formula  space group  system  functional  remark  ⁶⁹Ga quadrupole coupling constant [MHz]  Voronoi spin population of the atom [electrons]
wurtzite GaN  P63mc  Cd on Ga's site next to F on N's site, charge 0, spin 1/2, about C1 symmetry, nucleus: Ga with 3 N at 1.94 to 1.96 Å, with the most spin  r2SCAN on HSE06 geometries  this charge is never the stable one  35.3  0.305